Relaxed structures from a DFT study of Si on C's site at the C core of the basal 30° Shockley partial in SiC (P63mc)

They can include metastable forms and reference structures, such as a clean host or a free molecule. Learned potentials proposed many of the starting structures, and made any amorphous part.

The defect in the dipole's cell (C447Si449, charge +2), relaxed in r2SCAN:
896
Lattice="19.1785 -20.1684 -0.681 18.2296 20.1684 0.7312 0 0 12.3107" pbc="T T T"
Si 20.817 -2.199 0.13
C 15.377 -0.329 0.077
Si 11.978 0.414 0.083
C 17.274 -17.958 0.194
Si 20.835 -17.33 0.199
C 20.895 -5.352 0.24
Si 19.105 -4.729 0.226
C 19.048 -2.833 0.154
C 24.43 -2.799 0.184
Si 15.487 -2.225 0.185
Si 26.208 -2.136 0.197
C 15.555 -15.437 0.286
C 20.892 -15.442 0.252
Si 19.113 -14.808 0.261
C 19.143 -12.914 0.291
C 24.498 -12.913 0.317
Si 15.586 -12.293 0.324
Si 20.925 -12.286 0.292
C 15.594 -10.408 0.323
C 20.933 -10.396 0.303
Si 17.37 -9.775 0.301
Si 22.713 -9.756 0.325
C 17.362 -7.88 0.282
C 22.705 -7.858 0.318
Si 15.584 -7.268 0.295
Si 20.918 -7.242 0.283
C 15.56 -5.378 0.266
Si 13.781 -4.77 0.304
Si 24.472 -4.693 0.278
C 13.728 -2.865 0.262
C 13.808 -12.908 0.363
Si 26.287 -12.292 0.364
C 10.258 -10.4 0.425
C 26.287 -10.395 0.387
Si 12.039 -9.788 0.373
C 12.035 -7.904 0.352
Si 10.255 -7.311 0.413
Si 26.284 -7.205 0.393
C 10.248 -5.428 0.415
C 26.28 -5.295 0.359
Si 10.207 -2.544 0.369
Si 28.07 -9.757 0.454
C 28.066 -7.849 0.479
Si 8.452 -4.862 0.51
Si 29.895 -4.694 0.545
C 31.674 -5.346 0.599
C 8.432 -3 0.567
C 29.941 -2.799 0.605
C 3.228 -2.844 0.669
Si 5.003 -2.236 0.656
Si 31.755 -2.19 0.692
C 5.12 -0.33 0.748
C 31.883 -0.297 0.839
Si 3.334 0.314 0.776
Si 35.423 0.321 0.84
Si 8.46 0.456 0.836
Si 30.143 0.343 0.911
C 3.437 2.201 0.878
C 8.836 2.219 1.036
C 30.204 2.241 1.026
Si 33.741 2.844 0.963
Si 7.007 2.858 0.96
C 7.082 4.722 1.004
Si 5.289 5.363 0.97
Si 28.48 2.968 1.142
Si 10.701 5.324 1.133
Si 32.019 5.37 1.07
C 10.689 7.226 1.128
C 28.491 4.823 1.163
Si 26.71 5.414 1.241
C 26.709 7.292 1.232
Si 12.476 7.868 1.21
Si 28.489 7.894 1.172
C 12.465 9.763 1.219
Si 24.925 10.385 1.227
C 24.927 12.269 1.223
C 24.997 2.25 1.315
C 12.501 4.716 1.27
C 23.181 4.75 1.322
Si 16.081 5.357 1.329
Si 21.405 5.37 1.343
C 16.052 7.251 1.285
C 21.383 7.262 1.31
Si 17.83 7.879 1.306
Si 23.154 7.89 1.285
C 17.819 9.767 1.294
C 23.148 9.771 1.266
Si 14.251 10.398 1.264
Si 19.597 10.398 1.294
C 14.254 12.296 1.284
C 19.604 12.292 1.301
Si 12.473 12.93 1.251
Si 17.828 12.916 1.31
Si 23.157 12.896 1.27
C 17.855 14.806 1.342
C 23.175 14.787 1.302
Si 16.082 15.44 1.341
Si 21.409 15.425 1.34
Si 25.072 0.351 1.436
C 14.336 2.197 1.425
C 19.702 2.215 1.427
Si 12.541 2.842 1.383
Si 17.919 2.84 1.426
Si 23.223 2.862 1.371
C 17.864 4.727 1.358
C 16.136 17.335 1.403
Si 17.923 17.964 1.42
C 23.34 -0.297 1.525
Si 19.805 0.321 1.531
C 18.01 19.859 1.498
C 18.051 -0.321 1.568
Si 14.466 0.306 1.6
C 19.937 -17.959 1.723
Si 18.167 -17.328 1.741
C 16.387 -2.847 1.723
C 21.727 -2.822 1.692
Si 18.149 -2.211 1.68
Si 23.5 -2.181 1.688
C 12.639 -0.35 1.687
C 18.219 -15.44 1.795
Si 16.447 -14.807 1.824
Si 21.786 -14.807 1.802
C 21.819 -12.912 1.831
Si 18.252 -12.29 1.835
C 18.261 -10.402 1.839
Si 20.038 -9.766 1.838
C 14.698 -7.888 1.844
C 20.03 -7.871 1.823
Si 18.248 -7.254 1.814
C 18.223 -5.365 1.776
C 23.58 -5.332 1.819
Si 16.442 -4.743 1.787
Si 21.781 -4.716 1.773
C 27.207 -2.719 1.816
Si 12.822 -2.25 1.792
C 16.473 -12.915 1.854
Si 12.926 -12.283 1.913
Si 23.602 -12.282 1.855
C 12.93 -10.405 1.904
C 23.609 -10.39 1.871
Si 14.705 -9.78 1.865
Si 25.392 -9.75 1.916
C 25.387 -7.842 1.921
Si 12.919 -7.286 1.88
Si 23.596 -7.225 1.861
C 12.899 -5.396 1.861
Si 27.191 -4.65 1.904
Si 9.365 -9.791 1.973
C 9.361 -7.912 1.959
Si 7.583 -7.309 2.03
Si 28.966 -7.216 2.036
Si 11.123 -4.809 1.953
C 11.073 -2.88 1.962
C 7.586 -5.436 2.062
C 28.976 -5.313 2.053
Si 5.83 -4.771 2.113
Si 7.641 -2.295 2.133
Si 29.053 -2.158 2.145
Si 32.582 -4.719 2.162
C 5.865 -2.865 2.176
C 32.635 -2.823 2.23
Si 2.348 -2.212 2.22
Si 34.433 -2.2 2.269
C 7.772 -0.373 2.274
C 2.435 -0.314 2.293
Si 0.67 0.32 2.317
Si 5.966 0.305 2.323
Si 27.635 0.548 2.348
C 34.525 -0.305 2.368
Si 32.764 0.329 2.404
Si 4.328 2.836 2.442
C 29.276 -0.293 2.456
C 6.119 2.187 2.459
C 32.848 2.218 2.497
C 4.393 4.722 2.493
Si 31.093 2.858 2.567
C 9.794 4.675 2.642
C 31.127 4.747 2.615
Si 7.999 5.337 2.574
C 8.008 7.237 2.59
C 27.62 2.366 2.705
Si 9.794 2.782 2.671
Si 29.371 5.412 2.694
C 29.378 7.29 2.703
Si 9.793 7.867 2.659
C 9.787 9.765 2.683
Si 11.571 10.404 2.749
Si 25.852 2.914 2.825
C 25.827 4.787 2.798
Si 13.404 5.354 2.811
Si 24.054 5.392 2.845
C 13.377 7.246 2.766
C 24.042 7.277 2.821
Si 15.159 7.877 2.814
Si 20.494 7.882 2.847
Si 25.818 7.893 2.777
C 15.146 9.766 2.809
C 20.485 9.769 2.831
C 25.814 9.769 2.759
Si 16.928 10.398 2.831
Si 22.261 10.395 2.81
C 11.57 12.307 2.775
C 16.933 12.294 2.844
C 22.267 12.286 2.812
Si 15.154 12.92 2.833
Si 20.494 12.911 2.841
C 11.604 2.154 2.9
C 22.354 2.229 2.929
C 15.191 4.72 2.869
C 20.526 4.735 2.893
Si 18.748 5.363 2.89
C 18.72 7.256 2.851
C 15.18 14.811 2.864
C 20.518 14.801 2.872
Si 18.748 15.435 2.89
C 18.799 17.331 2.948
C 26.053 -0.247 2.99
Si 22.445 0.335 3.044
C 17.036 2.208 2.974
Si 15.246 2.834 2.955
Si 20.577 2.847 2.951
C 15.398 -0.335 3.125
C 20.696 -0.311 3.089
Si 17.152 0.313 3.084
C 19.047 -2.834 3.233
Si 15.492 -2.227 3.249
Si 20.814 -2.199 3.21
C 17.274 -17.957 3.271
Si 20.829 -17.327 3.277
C 20.888 -15.439 3.33
Si 19.111 -14.807 3.339
C 15.563 -5.378 3.34
C 20.894 -5.352 3.319
Si 19.105 -4.729 3.304
C 13.738 -2.868 3.316
C 24.446 -2.786 3.26
Si 26.236 -2.116 3.28
Si 11.783 0.269 3.294
C 15.556 -15.436 3.363
C 13.809 -12.908 3.441
C 19.142 -12.913 3.369
C 24.499 -12.916 3.395
Si 15.587 -12.293 3.4
Si 20.923 -12.285 3.371
Si 26.287 -12.293 3.443
C 15.594 -10.408 3.398
C 20.932 -10.396 3.381
Si 12.038 -9.787 3.45
Si 17.37 -9.774 3.378
Si 22.712 -9.757 3.403
C 12.033 -7.902 3.43
C 17.363 -7.881 3.358
C 22.705 -7.859 3.396
Si 15.585 -7.268 3.373
Si 20.918 -7.242 3.361
C 26.282 -5.295 3.435
Si 13.786 -4.768 3.377
Si 24.478 -4.687 3.355
C 10.257 -10.399 3.504
C 26.288 -10.395 3.465
Si 28.07 -9.756 3.532
Si 10.251 -7.311 3.485
Si 26.284 -7.204 3.47
C 10.243 -5.436 3.492
C 28.067 -7.848 3.556
Si 8.473 -4.814 3.588
Si 29.894 -4.696 3.628
C 8.469 -2.926 3.65
Si 10.223 -2.332 3.592
C 31.674 -5.346 3.677
C 3.216 -2.847 3.744
C 29.938 -2.801 3.695
Si 4.985 -2.23 3.733
Si 31.75 -2.185 3.777
C 5.063 -0.328 3.817
Si 3.31 0.317 3.848
C 31.864 -0.293 3.935
Si 8.59 0.279 3.894
Si 35.424 0.322 3.917
Si 30.104 0.351 4.007
C 3.425 2.205 3.957
Si 7.031 2.822 4.043
Si 33.74 2.845 4.04
Si 5.295 5.356 4.05
C 10.211 -0.513 4.149
C 8.81 2.15 4.104
C 30.207 2.239 4.11
C 7.082 4.706 4.083
Si 32.02 5.37 4.147
Si 28.475 2.923 4.229
C 28.487 4.798 4.245
Si 10.708 5.323 4.211
C 10.693 7.227 4.207
Si 28.488 7.896 4.25
C 12.506 4.701 4.335
Si 26.713 5.408 4.319
C 26.71 7.288 4.309
Si 12.477 7.87 4.289
C 12.466 9.764 4.297
C 23.147 9.77 4.344
Si 14.251 10.398 4.342
Si 24.924 10.384 4.307
C 24.924 12.265 4.305
Si 12.473 12.93 4.328
Si 23.155 12.897 4.349
C 24.997 2.259 4.39
Si 12.547 2.812 4.433
Si 23.224 2.863 4.446
C 17.865 4.726 4.436
C 23.181 4.751 4.399
Si 16.082 5.356 4.407
Si 21.405 5.371 4.42
C 16.053 7.25 4.363
C 21.382 7.262 4.388
Si 17.83 7.879 4.384
Si 23.153 7.889 4.362
C 17.818 9.767 4.372
Si 19.597 10.398 4.372
C 14.255 12.297 4.362
C 19.604 12.292 4.379
Si 17.828 12.916 4.388
C 17.854 14.806 4.42
C 23.17 14.785 4.379
Si 16.081 15.44 4.419
Si 21.405 15.425 4.417
Si 25.111 0.369 4.497
C 14.357 2.195 4.493
C 19.702 2.215 4.505
Si 17.919 2.838 4.504
C 16.136 17.335 4.48
Si 17.922 17.964 4.498
C 18.04 -0.32 4.648
C 23.359 -0.289 4.586
Si 19.799 0.32 4.61
C 18.009 19.86 4.576
C 12.844 -0.366 4.731
Si 14.538 0.301 4.655
C 19.934 -17.958 4.802
Si 18.165 -17.328 4.82
Si 21.783 -4.715 4.85
C 16.382 -2.844 4.8
C 21.73 -2.819 4.767
Si 18.145 -2.21 4.758
Si 23.505 -2.173 4.76
C 18.217 -15.439 4.873
Si 16.446 -14.807 4.903
Si 21.786 -14.805 4.879
C 16.472 -12.914 4.932
C 21.818 -12.91 4.908
Si 18.251 -12.29 4.913
Si 23.604 -12.285 4.932
C 18.26 -10.402 4.917
C 23.61 -10.391 4.949
Si 14.709 -9.784 4.942
Si 20.038 -9.766 4.916
C 14.707 -7.898 4.921
C 20.029 -7.871 4.901
Si 18.247 -7.254 4.892
Si 23.597 -7.225 4.937
C 12.928 -5.426 4.936
C 18.222 -5.364 4.854
C 23.581 -5.332 4.893
Si 16.44 -4.742 4.864
C 27.198 -2.729 4.897
Si 12.874 -2.268 4.866
Si 12.926 -12.282 4.99
C 12.931 -10.403 4.982
Si 25.392 -9.75 4.994
C 9.361 -7.906 5.037
C 25.388 -7.842 4.999
Si 12.932 -7.298 4.956
Si 11.156 -4.854 5.01
Si 27.188 -4.653 4.983
C 11.166 -3.019 5.003
Si 9.364 -9.787 5.051
Si 7.585 -7.294 5.102
Si 28.965 -7.218 5.114
C 7.587 -5.414 5.127
C 28.973 -5.317 5.132
Si 5.824 -4.767 5.187
Si 32.584 -4.72 5.239
C 5.84 -2.873 5.249
Si 7.595 -2.26 5.205
Si 29.023 -2.146 5.224
C 32.64 -2.826 5.306
Si 2.345 -2.211 5.3
Si 34.436 -2.2 5.346
C 7.603 -0.36 5.311
C 2.428 -0.313 5.378
C 34.535 -0.305 5.444
Si 0.667 0.32 5.399
Si 5.917 0.309 5.386
C 29.164 -0.262 5.517
Si 32.777 0.331 5.473
C 6.099 2.192 5.535
Si 4.327 2.841 5.518
C 32.852 2.22 5.575
Si 31.098 2.861 5.641
C 4.388 4.725 5.57
Si 8.004 5.326 5.644
Si 9.808 2.756 5.703
C 9.8 4.663 5.71
C 31.129 4.748 5.691
C 8.009 7.231 5.667
Si 9.794 7.865 5.736
C 27.591 2.37 5.779
Si 29.373 5.414 5.763
C 13.376 7.239 5.842
C 29.379 7.291 5.777
C 9.787 9.765 5.76
C 25.815 9.769 5.837
Si 11.57 10.404 5.826
C 10.246 -0.521 5.903
Si 25.837 2.925 5.9
C 15.192 4.718 5.948
C 25.821 4.794 5.878
Si 13.402 5.342 5.883
Si 24.051 5.395 5.923
C 18.721 7.256 5.929
C 24.041 7.279 5.899
Si 15.158 7.874 5.891
Si 20.494 7.882 5.925
Si 25.818 7.893 5.854
C 15.145 9.764 5.887
C 20.485 9.769 5.909
Si 16.927 10.397 5.909
Si 22.261 10.395 5.888
C 11.57 12.307 5.853
C 16.933 12.293 5.922
C 22.266 12.287 5.891
Si 15.154 12.919 5.911
Si 20.494 12.911 5.919
C 15.181 14.81 5.943
C 25.946 -0.285 6.046
C 11.641 2.159 5.956
C 22.358 2.228 6.007
Si 15.245 2.831 6.027
Si 20.579 2.846 6.029
C 20.527 4.734 5.971
Si 18.748 5.362 5.968
C 20.517 14.8 5.951
Si 18.747 15.435 5.969
C 18.797 17.331 6.028
Si 22.456 0.335 6.113
Si 27.59 0.552 6.142
C 17.036 2.208 6.055
C 15.403 -0.331 6.226
C 20.702 -0.311 6.164
Si 11.876 0.268 6.183
Si 17.152 0.313 6.178
C 19.048 -2.833 6.31
C 24.43 -2.798 6.339
Si 15.498 -2.222 6.336
Si 20.816 -2.199 6.286
C 17.274 -17.957 6.351
Si 20.831 -17.327 6.355
C 15.555 -15.437 6.442
C 20.888 -15.439 6.407
Si 19.112 -14.807 6.417
C 19.142 -12.913 6.447
Si 20.924 -12.285 6.448
C 17.363 -7.881 6.437
Si 20.918 -7.242 6.438
C 15.565 -5.379 6.42
C 20.895 -5.352 6.396
Si 19.105 -4.729 6.381
Si 24.472 -4.693 6.433
C 13.748 -2.87 6.411
Si 26.208 -2.136 6.352
C 13.808 -12.908 6.519
C 24.503 -12.921 6.472
Si 15.586 -12.293 6.48
Si 26.289 -12.296 6.518
C 15.594 -10.408 6.478
C 20.932 -10.396 6.459
C 26.288 -10.396 6.542
Si 12.038 -9.786 6.528
Si 17.37 -9.775 6.457
Si 22.713 -9.757 6.48
C 12.034 -7.902 6.507
C 22.705 -7.858 6.473
Si 15.586 -7.268 6.45
Si 26.284 -7.205 6.549
C 26.28 -5.295 6.515
Si 13.789 -4.768 6.456
Si 10.253 -2.337 6.473
C 10.258 -10.4 6.58
Si 28.07 -9.757 6.609
C 28.066 -7.849 6.635
Si 10.252 -7.307 6.565
C 10.247 -5.433 6.563
Si 8.479 -4.801 6.649
Si 29.896 -4.694 6.701
C 8.487 -2.914 6.69
Si 8.663 0.249 6.742
C 31.675 -5.346 6.754
C 3.216 -2.847 6.825
C 29.942 -2.799 6.76
Si 4.985 -2.227 6.808
Si 31.755 -2.19 6.847
C 5.051 -0.328 6.907
Si 3.31 0.317 6.936
C 31.884 -0.297 6.994
Si 35.424 0.321 6.999
C 3.424 2.206 7.035
Si 30.144 0.343 7.067
Si 7.049 2.799 7.099
Si 33.741 2.844 7.119
Si 5.301 5.348 7.123
C 8.852 2.114 7.155
C 30.204 2.24 7.181
C 7.093 4.691 7.156
Si 32.019 5.37 7.225
Si 28.481 2.967 7.298
C 28.492 4.823 7.319
Si 10.705 5.317 7.28
C 10.692 7.224 7.283
Si 28.489 7.894 7.327
C 12.502 4.697 7.413
Si 26.711 5.413 7.396
C 16.053 7.25 7.441
C 26.709 7.291 7.387
Si 12.476 7.867 7.364
Si 23.154 7.89 7.44
C 12.466 9.762 7.374
C 17.818 9.767 7.45
C 23.148 9.771 7.422
Si 14.251 10.397 7.419
Si 19.597 10.398 7.449
Si 24.925 10.387 7.382
C 14.254 12.296 7.44
C 24.926 12.272 7.378
Si 12.473 12.93 7.406
Si 23.156 12.898 7.426
C 24.997 2.25 7.471
Si 12.541 2.807 7.499
Si 23.223 2.862 7.527
C 17.865 4.727 7.515
C 23.181 4.75 7.478
Si 16.082 5.356 7.484
Si 21.405 5.37 7.498
C 21.383 7.262 7.466
Si 17.83 7.879 7.461
C 19.603 12.292 7.458
Si 17.827 12.916 7.466
C 17.854 14.806 7.499
C 23.171 14.786 7.457
Si 16.081 15.44 7.497
Si 21.406 15.425 7.495
Si 25.072 0.351 7.592
C 14.346 2.194 7.572
C 19.703 2.215 7.583
Si 17.92 2.839 7.581
C 16.136 17.336 7.56
Si 17.923 17.964 7.578
C 18.05 -0.321 7.729
C 23.339 -0.297 7.681
Si 14.473 0.302 7.731
Si 19.805 0.321 7.69
C 18.011 19.859 7.661
C 21.726 -2.821 7.848
Si 18.149 -2.211 7.837
Si 23.5 -2.181 7.843
C 12.701 -0.355 7.802
C 19.938 -17.96 7.882
Si 18.168 -17.329 7.898
C 18.224 -5.365 7.932
Si 16.443 -4.743 7.942
Si 21.781 -4.716 7.929
C 16.389 -2.846 7.881
Si 12.842 -2.248 7.936
C 18.219 -15.44 7.951
Si 16.447 -14.807 7.98
Si 21.79 -14.809 7.955
C 16.474 -12.915 8.01
C 21.82 -12.913 7.985
Si 18.252 -12.29 7.99
Si 23.605 -12.286 8.007
C 18.261 -10.402 7.995
C 23.61 -10.392 8.026
Si 14.705 -9.78 8.02
Si 20.038 -9.766 7.994
C 14.699 -7.888 7.998
C 20.03 -7.871 7.979
Si 12.92 -7.284 8.033
Si 18.249 -7.254 7.97
Si 23.596 -7.225 8.017
C 12.904 -5.396 8.012
C 23.58 -5.332 7.974
C 27.207 -2.719 7.971
Si 12.926 -12.283 8.068
C 12.93 -10.404 8.059
Si 9.364 -9.789 8.127
Si 25.392 -9.751 8.071
C 9.36 -7.911 8.111
C 25.387 -7.843 8.077
Si 11.128 -4.798 8.072
Si 27.191 -4.65 8.06
C 11.093 -2.886 8.051
Si 7.588 -7.293 8.174
Si 28.966 -7.216 8.191
C 7.595 -5.411 8.196
C 28.976 -5.314 8.208
Si 5.833 -4.764 8.259
Si 32.582 -4.719 8.318
C 5.87 -2.865 8.318
Si 7.645 -2.274 8.26
Si 29.052 -2.158 8.3
C 7.75 -0.371 8.307
C 32.635 -2.823 8.386
Si 2.351 -2.211 8.378
Si 34.433 -2.2 8.425
Si 5.994 0.298 8.415
C 2.442 -0.314 8.468
C 34.525 -0.305 8.525
Si 0.675 0.32 8.484
Si 27.635 0.547 8.503
C 29.276 -0.293 8.611
Si 32.764 0.329 8.56
C 6.124 2.181 8.605
Si 4.34 2.831 8.587
C 4.396 4.718 8.646
C 32.848 2.218 8.653
Si 31.094 2.858 8.722
Si 8.003 5.326 8.715
C 8.009 7.23 8.743
Si 9.801 2.758 8.764
C 9.796 4.662 8.783
C 31.127 4.747 8.77
Si 29.371 5.412 8.85
Si 9.793 7.865 8.811
C 9.787 9.764 8.837
C 27.62 2.366 8.861
C 13.376 7.242 8.918
C 29.379 7.29 8.858
Si 25.818 7.893 8.932
C 25.815 9.768 8.913
Si 11.57 10.403 8.903
C 11.57 12.307 8.93
C 11.623 2.159 9.041
Si 25.852 2.914 8.98
C 15.19 4.718 9.024
C 20.526 4.735 9.049
C 25.827 4.787 8.953
Si 13.402 5.347 8.953
Si 18.747 5.362 9.046
Si 24.054 5.392 9
C 18.72 7.256 9.007
C 24.043 7.277 8.977
Si 15.158 7.875 8.968
Si 20.494 7.882 9.002
C 15.145 9.764 8.964
C 20.485 9.769 8.986
Si 16.927 10.398 8.986
Si 22.261 10.396 8.965
C 16.933 12.294 9
C 22.267 12.287 8.968
Si 15.153 12.92 8.989
Si 20.494 12.911 8.997
C 15.18 14.811 9.021
C 20.518 14.801 9.029
Si 18.749 15.435 9.047
C 26.053 -0.248 9.145
C 17.034 2.206 9.131
C 22.353 2.228 9.085
Si 15.244 2.831 9.1
Si 20.577 2.847 9.108
C 18.801 17.331 9.107
C 20.695 -0.311 9.247
Si 17.146 0.313 9.245
Si 22.444 0.335 9.201
C 15.384 -0.334 9.285
Si 11.831 0.282 9.333
C 17.275 -17.958 9.427
Si 20.838 -17.332 9.431
C 19.046 -2.833 9.391
C 24.446 -2.786 9.416
Si 15.491 -2.227 9.407
Si 20.813 -2.199 9.366
Si 26.236 -2.116 9.436
C 15.556 -15.436 9.519
C 20.893 -15.444 9.484
Si 19.114 -14.809 9.494
C 19.144 -12.915 9.524
C 24.501 -12.918 9.55
Si 20.925 -12.287 9.525
C 20.933 -10.397 9.536
Si 17.37 -9.775 9.533
C 17.363 -7.881 9.514
Si 15.585 -7.268 9.527
Si 20.917 -7.242 9.517
C 15.562 -5.378 9.496
C 20.894 -5.352 9.475
Si 13.785 -4.768 9.531
Si 19.104 -4.729 9.46
Si 24.478 -4.687 9.51
C 13.736 -2.865 9.479
C 13.809 -12.908 9.596
Si 15.587 -12.293 9.556
Si 26.288 -12.294 9.594
C 15.595 -10.408 9.554
C 26.288 -10.396 9.619
Si 12.039 -9.787 9.604
Si 22.712 -9.758 9.557
C 12.035 -7.903 9.584
C 22.704 -7.859 9.551
Si 10.253 -7.311 9.633
Si 26.284 -7.205 9.625
C 10.247 -5.435 9.629
C 26.282 -5.296 9.59
Si 10.245 -2.375 9.638
C 10.258 -10.398 9.658
Si 28.07 -9.757 9.686
C 28.067 -7.849 9.711
Si 8.476 -4.819 9.731
C 31.674 -5.347 9.833
Si 29.894 -4.696 9.783
C 8.48 -2.929 9.786
Si 8.605 0.311 9.813
C 3.232 -2.842 9.9
C 29.937 -2.801 9.85
Si 5.01 -2.233 9.879
Si 31.749 -2.186 9.932
C 10.231 -0.513 9.859
C 5.147 -0.33 9.981
Si 3.349 0.314 10.014
C 31.863 -0.293 10.09
Si 35.425 0.321 10.075
C 3.441 2.2 10.111
Si 30.103 0.351 10.162
C 8.826 2.146 10.227
Si 7.041 2.823 10.17
Si 33.741 2.844 10.196
C 7.086 4.703 10.234
Si 5.298 5.354 10.199
C 30.207 2.239 10.265
Si 32.02 5.37 10.302
Si 28.475 2.923 10.384
C 28.487 4.799 10.4
Si 10.703 5.321 10.354
C 10.691 7.224 10.36
Si 12.476 7.867 10.441
Si 28.488 7.896 10.405
C 24.997 2.259 10.545
C 12.504 4.71 10.486
Si 26.713 5.409 10.474
C 16.051 7.249 10.519
C 21.383 7.263 10.543
C 26.71 7.289 10.464
Si 17.83 7.878 10.539
Si 23.154 7.89 10.517
C 12.465 9.762 10.452
C 17.818 9.767 10.527
C 23.148 9.771 10.499
Si 14.251 10.397 10.497
Si 19.597 10.397 10.527
Si 24.925 10.386 10.458
C 14.254 12.296 10.517
C 19.604 12.292 10.535
C 24.927 12.269 10.451
Si 12.473 12.929 10.484
Si 17.828 12.916 10.544
Si 23.157 12.898 10.501
C 23.175 14.788 10.53
C 14.351 2.195 10.649
Si 12.552 2.833 10.565
Si 23.224 2.864 10.602
C 17.862 4.726 10.593
C 23.181 4.751 10.555
Si 16.079 5.355 10.562
Si 21.405 5.371 10.575
C 17.855 14.806 10.576
Si 16.082 15.44 10.575
Si 21.41 15.427 10.57
C 16.137 17.335 10.636
C 23.36 -0.289 10.741
Si 25.112 0.369 10.652
C 19.699 2.215 10.662
Si 17.916 2.838 10.66
Si 17.924 17.964 10.655
C 18.011 19.859 10.737
C 18.034 -0.32 10.807
Si 14.525 0.306 10.816
Si 19.796 0.32 10.768
C 21.731 -2.819 10.923
Si 18.142 -2.211 10.916
Si 23.505 -2.173 10.916
C 12.776 -0.355 10.892
C 19.941 -17.961 10.957
Si 18.169 -17.33 10.975
C 18.22 -15.441 11.028
Si 21.789 -14.809 11.033
Si 18.246 -7.254 11.047
C 18.22 -5.364 11.01
C 23.581 -5.332 11.048
Si 16.437 -4.742 11.021
Si 21.783 -4.715 11.005
C 16.377 -2.843 10.96
Si 12.861 -2.276 11.025
Si 16.447 -14.808 11.058
C 16.473 -12.915 11.087
C 21.82 -12.913 11.063
Si 12.926 -12.283 11.145
Si 18.252 -12.291 11.068
Si 23.603 -12.283 11.085
C 12.931 -10.403 11.137
C 18.26 -10.403 11.072
C 23.61 -10.39 11.103
Si 14.71 -9.786 11.098
Si 20.038 -9.766 11.071
Si 25.393 -9.75 11.148
C 14.708 -7.9 11.076
C 20.029 -7.871 11.057
Si 12.934 -7.304 11.111
Si 23.597 -7.225 11.092
C 12.93 -5.432 11.092
Si 11.158 -4.875 11.148
Si 27.188 -4.654 11.138
C 11.158 -3.034 11.123
C 27.198 -2.729 11.052
Si 9.366 -9.787 11.206
C 9.365 -7.904 11.191
C 25.388 -7.842 11.154
Si 7.585 -7.306 11.251
Si 28.965 -7.218 11.269
C 7.587 -5.43 11.273
C 28.973 -5.317 11.287
Si 5.829 -4.776 11.339
Si 32.584 -4.72 11.394
C 5.859 -2.87 11.402
Si 7.633 -2.329 11.363
Si 29.023 -2.146 11.379
C 32.64 -2.826 11.461
Si 2.357 -2.212 11.453
Si 34.435 -2.2 11.501
C 7.861 -0.384 11.482
C 2.453 -0.314 11.534
C 34.532 -0.306 11.599
Si 0.678 0.318 11.554
Si 5.99 0.317 11.55
Si 32.775 0.33 11.628
Si 9.989 -0.548 11.709
C 29.163 -0.262 11.672
C 6.136 2.188 11.69
C 32.852 2.22 11.73
Si 4.334 2.834 11.669
C 4.397 4.719 11.725
Si 9.8 2.778 11.845
Si 31.098 2.861 11.796
C 31.129 4.748 11.847
Si 7.999 5.336 11.793
C 8.008 7.235 11.821
C 27.591 2.37 11.934
C 9.794 4.67 11.862
Si 29.373 5.414 11.919
C 29.379 7.291 11.932
Si 9.793 7.867 11.889
C 9.787 9.765 11.915
C 25.822 4.794 12.033
Si 13.399 5.347 12.039
C 13.375 7.241 11.998
Si 15.157 7.875 12.046
Si 25.818 7.894 12.009
C 15.145 9.764 12.042
C 25.816 9.771 11.99
Si 11.571 10.403 11.981
Si 22.262 10.396 12.043
C 11.57 12.306 12.008
C 22.269 12.288 12.045
C 11.657 2.229 12.127
Si 25.837 2.925 12.055
C 15.187 4.718 12.105
C 20.527 4.735 12.126
Si 18.748 5.362 12.123
Si 24.051 5.396 12.078
C 18.721 7.256 12.084
C 24.041 7.28 12.054
Si 20.495 7.882 12.08
C 20.486 9.769 12.064
Si 16.927 10.398 12.064
C 16.933 12.293 12.078
Si 15.154 12.919 12.066
Si 20.496 12.912 12.074
C 15.181 14.81 12.098
C 20.521 14.803 12.106
Si 18.75 15.436 12.124
C 25.946 -0.285 12.201
C 17.029 2.207 12.212
C 22.357 2.229 12.162
Si 15.238 2.833 12.186
Si 20.578 2.847 12.184
C 18.805 17.332 12.183
C 20.703 -0.311 12.318
Si 17.143 0.313 12.336
Si 22.456 0.335 12.268
Si 27.59 0.552 12.297
